When Sn2RbCsBr6 [P4/mmm] (+3% (100) biaxial strain) is calculated with r²SCAN, the unit-cell edge length c is 24.03 Å, the ρ is 3.722 g/cm^3, the average nearest-neighbour interatomic distance is 3.170 Å, the shortest center-to-vertex distance in the Br coordination polyhedron is 2.892 Å, the distance from Br to its farthest first-shell neighbor is 3.068 Å and the strain perpendicular to the (100) plane is -0.796 %.